Calculated properties

A (010)-oriented film of CdGeN$_{2}$ (cadmium germanium nitride) (approximately 14 Å thick, indexed in the ordered unit cell, with Mg on the outermost Cd sites) was studied in DFT (PBEsol), where its mean distance to the nearest neighbour equals 1.920 Å, its height between the outermost atoms equals 12.44 Å and its distance from a replaced site to the nearest atom of the rest of the film equals 2.015 Å. The (11-20) surface of SrZnO$_{2}$ (strontium zincate) [R-3m] (thickness t = 5.7 Å) was studied in HSE06 hybrid DFT, where its mean distance to the nearest neighbour equals 1.916 Å, its distance between the film's outermost nuclei equals 3.692 Å and its shortest distance between two atoms equals 1.747 Å.